Computed values

B3LYP-D4/C-PCM gives the transition state in the aqueous cleavage of the Ge-S bond of GeH2(OH)-SGeH3 (a cluster model of GeS2) by acid hydrolysis with H3O⁺ (3 further explicit waters, etchant at 1 mol/L, direct path with no adduct; at this point: Ge-O forms, Ge-S breaks and 2 H transfers) an interatomic distance r(Ge-S) for the bond to the departing group of 2.482 Å, an imag. freq. (abs. value) of 912 1/cm, a bond-forming Ge–O distance of 2.208 Å and an entering group–reaction centre–leaving group angle of 177 deg.
B3LYP-D4/C-PCM predicts that aqueous-phase Ge(OH)3-SGeH3 (before the bond indicated by the dash is attacked) has an interatomic distance r(Ge-S) for the bond to the departing group of 2.200 Å.
B3LYP-D4/C-PCM gives the second intermediate in the aqueous cleavage of the Ge-S bond of Ge(OH)3-SGeH3 (a cluster model of sulfur-passivated germanium) by HF with H3O⁺ (3 further explicit waters, etchant at 1 mol/L, its parts already together, associative path; at this point: adduct) an interatomic distance r(Ge-S) for the bond to the departing group of 2.596 Å, a d(Ge–F) of the new bond of 1.815 Å and an angle between the newly bound group and the leaving group at the reaction center of 176 deg.
B3LYP-D4/C-PCM gives the first transition state in the aqueous cleavage of the Ge-S bond of Ge(OH)3-SGeH3 (a cluster model of sulfur-passivated germanium) by acid hydrolysis with H3O⁺ (3 further explicit waters, etchant at 1 mol/L, associative path; at this point: Ge-O forms and 2 H transfers) an interatomic distance r(Ge-S) for the bond to the departing group of 2.374 Å, an imag. freq. (abs. value) of 469 1/cm, a bond-forming Ge–O distance of 2.085 Å and an entering group–reaction centre–leaving group angle of 176 deg.
B3LYP-D4/C-PCM predicts that the third transition state in the aqueous cleavage of the Ge-S bond of Ge(OH)3-SGeH3 (a cluster model of sulfur-passivated germanium) by HF with H3O⁺ (3 further explicit waters, etchant at 1 mol/L, its parts already together, associative path; at this point: Ge-S breaks) has an interatomic distance r(Ge-S) for the bond to the departing group of 2.958 Å and an imag. freq. (abs. value) of 76 1/cm.
B3LYP-D4/C-PCM predicts that the first transition state in the aqueous cleavage of the Ge-S bond of Ge(OH)3-SGeH3 (a cluster model of sulfur-passivated germanium) by H3PO4 (3 further explicit waters, etchant at 1 mol/L, associative path; at this point: Ge-O forms and H transfer) has an interatomic distance r(Ge-S) for the bond to the departing group of 2.207 Å, an imag. freq. (abs. value) of 55 1/cm, a bond-forming Ge–O distance of 2.616 Å and an entering group–reaction centre–leaving group angle of 89 deg.